chalcopyrite AgGaS2
functional: PET-OMAD-S (machine-learned potential)
bulk modulus: 68 GPa
experiment: bulk modulus = 66.8 GPa

Ru3Ag [P4/mmm, tetragonal]
functional: MACE-MPA-0 (machine-learned potential)
volume: 14.8 Å³ per atom

Ta3TiC2 [P3m1]
functional: DFT-LDA
density of states within about 0.2 eV of the Fermi level: 0.605 states/eV per atom

CdZn2SSe2 [I-4m2], on the lattice of MgZn2SSe2
functional: GGA-PBEsol
lowest optical phonon at the zone centre (negative if imaginary): 46.05 cm⁻¹